Computed values

Crystal & Symmetry & System & Theory & Result \\
\hline
Na2GeS3 & P21/c & O substituting for S (5-fold site), 1 in 12 & r2SCAN & substitution energy -1.14 eV \\
Mn$_6$Co$_5$Ga(010) surface & #65 & t$_{film}$ = 12.0 Å & PBEsol & surface energy σ 2.75 J m⁻² \\